O$_2$Rb$_2$ [Immm, No. 71]
functional: an independent-particle absorption spectrum (r2SCAN+rVV10, shifted to HSE06's gap)
birefringence (λ = 589 nm): 0.132
real part of the complex refractive index at 589 nm: 1.64
calculated absorption onset offset E$_{onset}$ − E$_g$: 0.48 eV